Simulation summary

When the magnesium-calcium pair (Mg(Al)–Ca(Al)) in aluminum nitride (charge -1, spin 1/2, about Cs symmetry, nucleus: Al with 4 N at 1.88 to 1.90 Å, 3.22 Å from the atom with the most spin) is calculated with DD-PBE0 on HSE06 geometries (remark: the isotropic part lacks core polarization), the ²⁷Al isotropic hyperfine coupling constant is 1.24 MHz and the b(²⁷Al) = (A∥ − A_iso)/2 is 0.68 MHz.